Computed values

CrAlGe (space group Fdd2) by r2SCAN meta-GGA (remark: metallic, and in good metals electrons carry most of the heat) => bulk over shear modulus 1.25, longitudinal sound speed 5.58 km/s, transverse sound speed 3.47 km/s, mean sound speed 3.82 km/s, Debye temperature 464 K, minimum lattice thermal conductivity 1.2 W/(m K)
Ba2MgBi2 (space group Cmc21) by r2SCAN+rVV10 => bulk over shear modulus 1.76, longitudinal sound speed 2.94 km/s, transverse sound speed 1.67 km/s, mean sound speed 1.86 km/s, Debye temperature 162 K, minimum lattice thermal conductivity 0.30 W/(m K)